Computed values

With r²SCAN, we obtain for Na₂CoO₃ (Cmc2₁) a magnetization M of 0.00 μB/atom.
With G0W0 with the Bethe-Salpeter equation (from r2SCAN), we obtain for olivine-type Ca₂GeO₄ a lowest direct exciton energy (G0W0+BSE) of 5.92 eV and a calculated exciton binding energy E_b accounted for in the optical band gap of 0.72 eV.
With r²SCAN, we obtain for the (010) surface plane of Ti₇Sn₃H₂ (Cmmm) a surface energy of 0.99 J m⁻².
With r²SCAN, we obtain for Sc4Ni3Pb4 (R3) a magnetization M of 0.00 μB/atom.
Calculations on Na₃VO₄ (Pmn2₁) with HSE06 yield a calculated band gap of 5.75 eV.
With r2SCAN+DMFT at 600 K with a fixed double counting, paramagnetic, we obtain for Ca₂Ni₅Cu₁₂ (R3̄m) an energy gap from paramagnetic DMFT of 0.0 eV, a m*/m_DFT from DMFT of 1.28, a coefficient of the T-linear electronic heat capacity per formula unit in DMFT of 23.3 mJ/(mol K²), a max. local √⟨m_z²⟩ (DMFT) of 0.94 μB and a largest long-lived local moment of the paramagnet along a single axis from dynamical mean-field theory of 0.12 μB.
Calculations on Rb12Au5Bi (Immm) with r²SCAN yield a density of states at the Fermi level of 0.36 per eV per atom.
With r²SCAN, we obtain for Ba₃SrMg₂Si₄O₁₄ (Cm) a bulk modulus of 91 GPa.
Calculations on TiPd3Pt4 (I4/mmm) with the RPA on formation and cohesion (on r2SCAN's orbitals) (remark: from hcp Ti) yield a compound formation energy from RPA total energies of -0.48 eV per atom.
With a test of r2SCAN+rVV10's magnetic order (no splitting calculated), we obtain for alpha-CuV₂O₆ (P1̄) (remark: not an altermagnet) an average altermagnetic splitting ⟨ΔE⟩ from HSE06 of 0.000 eV.
With r²SCAN, we obtain for the (101) surface plane of TiIrSi (Pnma) a surface energy of 2.36 J m⁻².
With r²SCAN, we obtain for Nb₂Fe₃Si (P6₃/mmc) a density of 7.89 g/cm³, an energy above the convex hull of competing phases of -13 meV atom⁻¹, a cohesion energy of 5.60 eV per atom and a density of states at the Fermi level of 0.94 per eV per atom.